Calculated properties

Compound; Symmetry; Case; Method; Remark; Result
Ta3Ru4Cu; Pmmm; -; revTPSS; -; enthalpy of formation -0.3 eV per atom
Pr5Pd2Bi; I4/mcm; -; r2SCAN+rVV10, for the best-conducting or the mean polarisation; above a zero of ε1 at 2.07 eV that is too damped to count; lowest plasmon energy for the most conductive or the average polarisation 12.12 eV
Hf4CdZn; Cmmm; (001) surface; DFT-r2SCAN; -; specific surface energy 2.0 J/m²
Cs7O2I3; Cmmm; -; r2SCAN+rVV10; -; "calculated density 4.60 g/cm^3; E_compound − E_competing phases 47 meV/atom; cohesive energy of the solid 2.79 eV per atom"
Nb5GaSb2(112) surface; I4/mcm; -; DFT-r2SCAN; -; specific surface energy 1.8 J/m²
Al2WO6; P-31m; -; DFT-r2SCAN; -; volume 9 Å³ per atom
perovskite CaMnO3(001) surface; Pnma; -; r2SCAN+U+rVV10; -; specific surface energy 1.6 J/m²
Ca2LaAgF8; I4/mmm; -; DFT-r2SCAN; -; "lattice thermal conductivity along the a axis at 300 K from the Boltzmann transport equation with r2SCAN 2.88 W m-1 K-1; BTE-calculated b-direction phonon thermal conductivity κ_ph at 300 K in r2SCAN 2.88 W m-1 K-1; κ_ph ∥ c (300 K, BTE, r2SCAN) 2.71 W m-1 K-1; Λ at κ_cum/κ_L = 0.5 (r2SCAN phonon BTE, 300 K) 17.5 nm; directionally averaged lattice thermal conductivity κ_l at 300 K for a monoisotopic composition (Peierls–Boltzmann equation, r2SCAN) 2.83 W m-1 K-1; four-phonon (4ph) share of scattering among the phonons responsible for heat transport at 300 K from the Peierls–Boltzmann equation in r2SCAN 11.0 %"
BiAl2Se4; P4/nnc; -; HSE06+D3; -; enthalpy of formation -0.8 eV per atom
YNiSb; F-43m; -; DFT-r2SCAN; -; magnetic moment per atom 0.0 μB/atom
Rb2Sn(OH)6; R-3; -; r2SCAN+rVV10; -; magnetic moment per atom 0.0 μB/atom
cadmoindite (CdIn2S4); -; -; r2SCAN+rVV10; -; r2SCAN-BTE phonon thermal conductivity at 300 K, maximised over all directions 6.16 W m-1 K-1